compound; symmetry; method; result
RbPrBeF₆; P2₁/m; r2SCAN shifted to the HSE06 gap; "refractive index at 589 nm at 56° to the c axis 1.46; principal refractive index at 589 nm (33° from a) 1.47; refractive index nb at 589 nm 1.47"
Ca₄BiAsI₂; P2/m; r2SCAN+rVV10 shifted to the HSE06 gap; "refractive index at 589 nm at 10° to the c axis 2.81; refractive index nb at 589 nm 2.93; index of refraction at 589 nm approximately perpendicular to the bc-plane 3.00"